Computed values

compound; symmetry; system; functional; electron effective mass m* [m_e]
orthorhombic SnSe; Pnma; under +2.25% shear between [001] and [100]; rev-vdW-DF2; 0.15